First-principles data

zincblende cadmium telluride (F4̄3m, cubic), pair made of a Cl-on-Te substitution and an As-on-Te substitution, charge 0 | DFT-r2SCAN (remark: such values missed their lab check, which had only other elements) | Te 3d core-electron binding energy shift ΔCEBE referenced to defect-free bulk (initial-state model, mean of 2 atoms at a distance of 6.0 Å from the defect centre) 0.09 eV | initial-state ΔE_B(Te 3d) w.r.t. perfect crystal (avg. of 2 atoms at r = 6.1 Å from defect center, lower-valued of 2 site types at this r) -0.11 eV | initial-state Te 3d core-level binding energy shift relative to the pristine crystal for an atom 6.1 Å from the defect center (higher value of 2 inequivalent site types at that distance) 0.12 eV | defect-induced change in the 3d binding energy of one tellurium atom 6.9 Å from the center of the defect (initial-state model, relative to the perfect crystal) 0.10 eV | defect-induced change in the 3d binding energy of one tellurium atom 7.1 Å from the center of the defect (initial-state model, relative to the perfect crystal) -0.12 eV